compound	symmetry	functional	remark	formation enthalpy [eV per atom]
InB5P6	R3	DFT-HSE06	-	-0.20
Cd3Se2Te	P3m1	MS-B86bl	-	-0.52
intermetallic Y2HfGa5	I4mm	DFT-PBEsol	-	-0.57
strontium ruthenium zinc hydride (SrRuZnH6)	R3m	DFT-r2SCAN	-	-0.34
scandium indium oxide (Sc2In2O)	R-3m	MACE-MPA-0 (machine-learned potential)	-	-1.35
Sc2O2Se	P-3m1	DFT-r2SCAN	-	-3.24
Ca2LaNbO6	C2/m	RPA@r2SCAN	-	-3.19
lanthanum thallium telluride (La2TlTe)	Cmcm	DFT-PBEsol	-	-1.02
HgCd3S2Te2	P3m1	DFT-r2SCAN	-	-0.52
ordered GaP0.75Sb0.25	I-42m	DFT-HSE06	-	-0.41
Sn2ZnSSe2	P3m1	r2SCAN+rVV10+SOC	-	-0.46
intermetallic LaPdIn2	Fm-3m	DFT-r2SCAN	-	-0.52
KAgTe	P4/nmm	DFT-PBEsol	-	-0.59
HfReB2	Amm2	RPA@r2SCAN	-	-0.56
lanthanum aluminum carbide (La2Al3C)	Imm2	AM05	doubtful: it includes the strain energy of another functional's geometry	-0.14
FeGa2Se4	I-4	vdW-DF2	-	-0.47